DFT results

Formula & Symmetry & Theory & Result \\
\hline
O6 Os2 Sr1 & P-31m, No. 162 & HSE06 & computed E_g (direct) 2.47 eV; density 7.43 g/cm3 \\
F1 N3 Na2 & C2/m, No. 12 & HSE06 & computed E_g (direct) 5.88 eV \\